First-principles data

At the DFT-r2SCAN level, La₂ScInO₆ in R-3 (lattice fixed to that of La₂AlInO₆) (remark: without LO-TO splitting) shows a highest optical phonon frequency at Γ of 783 cm⁻¹.

According to MACE-MPA-0 (machine-learned potential), Ni6Ga4AlTl in I4/mmm (remark: without LO-TO splitting) has a highest optical phonon frequency at Γ of 241 cm⁻¹.

At the DFT-PBEsol level, InAl₃N₄ in P3m1 (uniaxial strain ∥ [0001]: +1%) (remark: without LO-TO splitting) shows a highest optical phonon frequency at Γ of 799 cm⁻¹.

At the PET-MAD-S 1.6 (machine-learned potential) level, Ba₃Mg₂Cu₂Bi₄ in P-3m1 (remark: without LO-TO splitting) shows a highest optical phonon frequency at Γ of 248 cm⁻¹.